First-principles data

crystal, space group, case, theory, ΔV/V [%]
tetragonal TiPd2, "I4/mmm, No. 139", at 20 GPa, r2SCAN meta-GGA, -8.648
GeSn8C, R3m, at 0.5 GPa, r2SCAN meta-GGA, -1.005
tetragonal ordered AlP0.2Sb0.8, "I-4, No. 82", at 3 GPa, HSE06 hybrid DFT, -4.306
trigonal TiCuAgF8, "P3m1, No. 156", at 8 GPa, r2SCAN meta-GGA, -6.923
trigonal Fe7Al2, "P-3m1, No. 164", at 5 GPa, DFT (PBEsol), -2.744
trigonal Ti3SbO2, "P-3m1, No. 164", at 12 GPa, r2SCAN meta-GGA, -6.004
tetragonal Ba2Sc2O5, "P4/mmm, No. 123", at 3 GPa, HSE06 hybrid DFT, -2.473
tetragonal BaYMn4P4, "P4/mmm, No. 123", at 3 GPa, DFT (PBEsol), -2.499
rhombohedral GaS, "R-3m, No. 166", at 1 GPa, HSE06+D3, -4.077
rhombohedral Ta3FeCo7Sn, "R3m, No. 160", at 12 GPa, DFT (PBEsol), -4.437
tetragonal CuInSn, "P4mm, No. 99", at 1 GPa, DFT (PBEsol), -1.466
tetragonal CaCrRh2, "P4/mmm, No. 123", at 12 GPa, DFT (PBEsol), -7.601
tetragonal Ba2Al2O5, "P4/mmm, No. 123", at 10 GPa, HSE06 hybrid DFT, -5.972
rhombohedral K3Ag3SbAs, "R3m, No. 160", at 6 GPa, HSE06 hybrid DFT, -16.43
SrCu2SiS4, P-42c, at 1.5 GPa, HSE06 hybrid DFT, -1.871
tetragonal La2RhPt3Sn4, "P-4m2, No. 115", at 6 GPa, r2SCAN meta-GGA, -4.524